crystal & symmetry & functional & G0W0 ionization potential [eV] & E_vac − E_CBM (G0W0, most stable face) [eV] \\
\hline
ordered Ga1.5Al0.5O3(0001) slab & R-3 & band alignment in G0W0 (on r²SCAN's bands) & 8.39 & 2.22 \\